Computed values

Crystal	Symmetry	Method	Result
RhPd3Pt3	R-3	r²SCAN	occupation n_4d per Rh atom 8.1; barycentre of the filled part of the Rh 4d band referenced to the Fermi energy -2.67 eV; occupation n_4d per Pd atom 9.2; barycentre of the filled part of the Pd 4d band referenced to the Fermi energy -2.82 eV; occupation n_5d per Pt atom 8.9; barycentre of the filled part of the Pt 5d band referenced to the Fermi energy -3.34 eV
SrCaNiF₆	P-31c	r2SCAN+U	band-gap shift per unit pressure 12.2 meV/GPa; calculated bandgap volume deformation potential αV -0.79 eV; calculated rate of change of the minimum vertical gap with the natural logarithm of volume -0.78 eV; volume dependence of the magnetic moment, ∂ln m/∂ln V -0.01; bulk modulus B 64.4 GPa
Sr₂CaUAs₄	P2/m	r2SCAN+rVV10	worst-axis ρ0λ 257 ×10⁻¹⁶ Ω m²
CaAu₂Ge	Cmcm	r²SCAN	average interband dielectric loss factor ε″ over the 800–2500 nm band 33
LiCu₃TiSe₄	P-43m	r²SCAN	occupation n_3d per Cu atom 9.7; centre of gravity of the occupied Cu 3d states with respect to the top of the valence band -2.05 eV; occupation n_3d per Ti atom 2.9; centre of gravity of the occupied Ti 3d states with respect to the top of the valence band -2.62 eV; occupation n_4p per Se atom 4.8; centre of gravity of the occupied Se 4p states with respect to the top of the valence band -3.43 eV
CoRuRh2	P4/mmm	r²SCAN	lightness (L*) 90; CIELAB a* 0.00; CIELAB yellow-blue coordinate b* 1; chroma in the CIE L*a*b* colour space 2
SrCoRhGe₂	I-4m2	r²SCAN	net magnetic moment μ 0.00 μB per atom
C₂₃H₁₃NO₂	P2₁/m	r2SCAN+rVV10	minimum C–H interatomic distance 1.08 Å; minimum C–O interatomic distance 1.21 Å; minimum C–N interatomic distance 1.32 Å; nearest-neighbour C–C distance 1.37 Å